{"formula": "isolated slab with 5 metal-atom layers built from bulk antipolar Pbca Hf0.5Zr0.5O2 in the (011) orientation", "case": "indexed on a 10.0 × 5.2 × 5.1 Å cell, Hf and Zr in alternate planes, bare", "xc": "r²SCAN+rVV10", "remark": "not checked against measurements; it may have no barrier to the lower form; only metastable", "mean bond length of O bound to 2 cations (at the face with the lower vacuum level) [Å]": 2.06, "mean Bader charge of O bound to 2 cations (at the face with the lower vacuum level) [e]": -1.30, "mean bond length of O bound to 3 cations (at the face with the lower vacuum level) [Å]": 2.16, "mean Bader charge of O bound to 3 cations (at the face with the lower vacuum level) [e]": -1.31}
{"formula": "elementary step *HCHO → *CH2 + *O on the Ni/Si-terminated (010) facet of NiSi in the cell setting with b < a < c", "xc": "rev-vdW-DF2", "C-O distance in the transition state (breaking bond) [Å]": 2.15, "magnitude of the transition state's imaginary frequency (rigid slab) [cm-1]": 248, "net Bader charge on the adsorbate in the transition state [e]": -1.57, "zero-point correction to the forward barrier [eV]": -0.09}
{"formula": "layered hexagonal (held flat) Al0.67Sc0.33N with La on 16.7% of the cation sites", "case": "stress-free, one quasi-random Al24Sc16La8N48 cell", "xc": "r²SCAN+rVV10", "effective coordination number of N": 3.7, "mean bond length of N [Å]": 2.037}
{"formula": "the reaction CH3CH2CH3* → CH3CH2CH2* + H* on Ru(10-15)", "xc": "RPBE//rev-vdW-DF2", "remark": "the reactant is unbound in this method, so this means little", "activation barrier from the adsorbed reactant [eV]": 0.72}
{"formula": "uncovered Mo(110) vs. NH2/NH-terminated amorphous Si3N4 (4.3 and 4.3 per nm² respectively)", "case": "initial uptake of Mo(CO)6 after the inhibitor benzotriazole (100 Pa; a full layer wherever it stays), precursor at 10 Pa", "xc": "transition-state theory on r²SCAN+rVV10 (no better than guessing on published processes)", "remark": "this method missed its lab check on sticking probabilities; first steps on ideal surfaces, not a film's selectivity; one patch of a glass that a learned potential made; the slab has a lower form; this approach missed its lab check on selectivity; uptake on Mo(110) is rough", "log10 of the uptake rate on Mo(110) over that on Si3N4 (150 °C)": 18.2, "log10 of the uptake rate on Mo(110) over that on Si3N4 (250 °C)": 15.5}
{"formula": "wurtzite AlN doped with La (16.7% of all cation sites), with the dopants filling adjacent c-planes in sequence", "case": "stress-free, Al40La8N48 cell, lowest unconstrained path found for polarization reversal in 48 formula units", "xc": "DFT-LDA", "remark": "not checked against measurements; the path passes a structure below both polar states; the saddle is unconfirmed", "switching barrier [meV per formula unit]": 29.9}
{"formula": "gas-phase reaction BH2I → BI + H2", "xc": "RPBE//PBE0-D3(BJ)", "remark": "the same calculation in ωB97M-V missed its lab check on main-group barriers", "activation enthalpy at 298 K (one step) [kJ/mol]": 332.4}
{"formula": "clean Si(100)-p(2×2) with buckled dimers", "case": "C atom (bonded to H, O and 2 C) of intact adsorbed AlMe2(OiPr), coverage 0.85 per nm²", "xc": "r²SCAN on r²SCAN+rVV10 geometries", "remark": "at best metastable, as a reacted form is lower", "Bader charge of C (ground state) [e]": 0.44}